{"compound": "the reaction Ti(N(CH3)2)2Cl2* → Ti(N(CH3)2)2Cl* + Cl* on Si-terminated C49-TiSi2(021) (axes a < c < b)", "method": "RPBE//rev-vdW-DF2", "remark": "no saddle, as the path falls straight to the products; the reactant is unbound in this method, so this means little", "energy of the proposed path's top above the adsorbed reactant [eV]": 0.27}